When Ni$_5$GeS$_2$ (space group No. 139) is calculated with rVV10, the N(E) within ~0.4 eV of E$_F$ is 0.648 states/eV per atom.